Calculated properties

compound  symmetry  system  method  remark  result  expt.
Y4Sb3S  Cmmm  -  vdW-DF2  -  electronic density of states near the Fermi level (within about 0.4 eV) 0.296 states/eV per atom  -
ordered In0.5Ga0.5P  P-4m2  neutral P-on-In antisite (site 1 of 2), 32-atom cell, from the pure elements  MS-PBEl  doubtful: it includes the strain energy of another functional's geometry  defect formation energy 2.08 eV  -
tetragonal SrHfO3  -  -  MACE-MPA-0 (machine-learned potential)  -  ΔHf -3.55 eV atom⁻¹  SrHfO3 (monoclinic): formation enthalpy -1827 kJ/mol
Pd6Ag2Cu3  R-3m  Pt-on-Pd substitution (next to 6 Cu and 6 Pd), 16.7% Pt  r²SCAN  -  electronic density of states near the Fermi level (within about 0.4 eV) 0.679 states/eV per atom  -
YHOSe  P2_1/m  -  GGA-PBEsol  without LO-TO splitting  highest optical phonon frequency at Γ 3451 cm⁻¹  -
ScZnIn2  -  (001)-oriented film, about 7 Å thick ({0001} on the underlying hexagonal axes), with Mg for the outermost In  r²SCAN  -  electronic density of states near the Fermi level (within about 0.2 eV) 0.696 states/eV per atom  -
MoGaO4  I41md  (110) surface, 4.6 Å film  optB88-vdW  -  total magnetic moment per atom 0.11 μ_B/atom  -
Fe3Al2Si3  P-1  Co-on-Al substitution (15-fold site), 1 in 8  LMBJ  doubtful: the moment doesn't fit the electron count, so bands are partly filled on this k-mesh  total spin magnetic moment of the cell 3.703 μ_B; largest atomic spin magnetic moment 1.977 μ_B  -
Nb2Mo2WAl  Cm  -  revTPSS  -  electronic density of states near the Fermi level (within about 0.4 eV) 0.824 states/eV per atom  -
InGa4AlSb6  Pm  neutral In-on-Ga antisite (site 1 of 4), 24-atom cell, from the pure elements  optPBE-vdW  doubtful: it includes the strain energy of another functional's geometry  defect formation energy 0.37 eV  -
Nb2MoCrN4  C2/m  -  HSE  -  electronic density of states near the Fermi level (within about 0.4 eV) 0.129 states/eV per atom; largest atomic spin magnetic moment 2.535 μ_B  -
TaPd9InGa  I4/mmm  -  r²SCAN  -  average volume per atom 15.2 Å³/atom  -
Mn2Fe3Al4  P-3m1  (10-10) surface plane, 3.5 Å film  r²SCAN  -  work function φ 4.10 eV  -
CsZnAs  P-6m2  (11-20) surface, 4.2 Å film  PBEsol+D3  -  EA 0.97 eV  -
FrKCl2  R-3m  (11-20) surface, 7.0 Å film  HSE12s+SOC  -  EA 1.39 eV  -
PtGeSb  P2_1/c  (001) surface plane, 8.8 Å film  DFT-LDA  doubtful: it includes the strain energy of another functional's geometry  surface formation energy 1.18 J m⁻²  -
Pt5Cu  P4/mmm  -  DFT-LDA  -  electronic density of states near the Fermi level (within about 0.2 eV) 1.573 states/eV per atom  -
ScNi2Al2  P4/nmm  (100) surface plane, 7.6 Å film  vdW-DF-cx  -  work function φ 4.28 eV  -
SrAuAs  P-6m2  neutral Au-on-As antisite, 24-atom cell, from the pure elements  MACE-MPA-0 (machine-learned potential)  -  defect formation energy 1.05 eV  -
PdNi  P3m1  (11-20) surface plane, 4.0 Å film  r²SCAN  -  total magnetic moment per atom 0.64 μ_B/atom  -
LaAgSeTe  P21/c  Co substituting for Ag, 25% Co  GGA-PBEsol  -  total spin magnetic moment of the cell 2 μ_B; largest atomic spin magnetic moment 1.613 μ_B  -
BaSrZr2O6  I-42m  (100) surface, 5.8 Å film  PBE0@PBE  -  calculated minimum direct band gap 5.918 eV  -
SrLa2  P-3m1  (10-11) surface plane, 18.6 Å film  HSE  -  electronic density of states near the Fermi level (within about 0.2 eV) 1.192 states/eV per atom  -
ordered InTe0.25Se0.375S0.375  Cm  ultrathin sheet, 1 layer  HSE06+D3(BJ)  doubtful  EA 3.98 eV  -
In7GaSe5S3  Pm  -  SevenNet-0+D3(BJ) (machine-learned potential)  -  ΔHf -0.54 eV atom⁻¹  -
CuAg2InTiSe4  P-42m  -  GGA-PBEsol  doubtful  static relative permittivity 11.6  -
In3Au3PdSn2  P3m1  -  GGA-PBEsol  -  electronic density of states near the Fermi level (within about 0.4 eV) 0.348 states/eV per atom  -
Be3ZnO4  I-42m  (100) surface plane, 8.0 Å film  GGA-PBEsol  -  calculated minimum direct band gap 0.545 eV  -
KLiS  P6_3/mmc  (11-20) surface plane, 4.2 Å film  GGA-PBEsol  -  surface formation energy 0.45 J m⁻²  -
Y3AsS2  P-3m1  (10-10) surface plane, 3.4 Å film  SOGGA  doubtful  electronic density of states near the Fermi level (within about 0.2 eV) 0.205 states/eV per atom  -
NbNi4Al5  P4/mmm  (101) surface plane, 8.4 Å film  MS0  -  calculated band gap 0.00 eV  -
PbFCl-type BaFI  -  S-on-F substitution, 1 in 8  GGA-PBEsol  -  total spin magnetic moment of the cell 0.991 μ_B; largest atomic spin magnetic moment 0.309 μ_B  -